We ran r2SCAN+rVV10 on Pca2₁ HfO$_2$ with 6.25% Nd on cation sites, compensated by vacancies on 1.56% of O sites ((111) film at -2% biaxial strain, one quasi-random Hf30Nd2O63 cell) and found that its average AIM (Bader) charge of Nd is 2.21 e, its average AIM (Bader) charge of Hf is 2.72 e and its average AIM (Bader) charge of O is -1.37 e.